DFT results

Q: What does r2SCAN+SOC give for Sc4PdPt2Ga (space group R-3m)?
A: The volume is 18 Å³ per atom.

Task: estimate the DFT (PBEsol) result for U2CoPtPb (space group Pmc21).
Answer: density of states within about 0.2 eV of the Fermi level 2.167 states/eV per atom, spin polarisation near the Fermi level 67.73 % and largest spin moment on one atom 1.449 μB

Task: estimate the EAM (force field) result for rhombohedral Fe5Co2Pt (space group R3m) (+4.5% biaxial strain in the (0001) plane, other dimensions held).
Answer: energy relative to the unstrained cell 64.92 meV/atom and mean in-plane stress, positive in tension 17.73 GPa

Task: estimate the DFT (PBEsol) result for Rh3Al3Si (space group R-3m).
Answer: elastic constant C33 305.4 GPa, elastic constant C44 59.59 GPa, Poisson's ratio (Hill average) 0.335, longitudinal speed of sound in a polycrystal 6.319 km/s, transverse speed of sound in a polycrystal 3.150 km/s and elastic Debye temperature 433.0 K

Task: estimate the DFT (PBEsol) result for tetragonal MnN (manganese mononitride) (space group I4/mmm) (-2% biaxial strain in the (100) plane).
Answer: net magnetic moment 0.0 μB per atom

Task: estimate the SCAN result for gamma′-NbCo3.
Answer: density of states within about 0.2 eV of the Fermi level 0.696 states/eV per atom and mean Fermi velocity 3.047 10⁵ m/s

Task: estimate the DFT (r2SCAN) result for orthorhombic LaCoGaSi (space group Cmcm).
Answer: lowest optical phonon at the zone centre (negative if imaginary) -49.92 cm⁻¹

Task: estimate the DFT (PBEsol) result for Sc4PdNi3 (space group R-3m) (-3% biaxial strain in the (0001) plane).
Answer: volume 15 Å³ per atom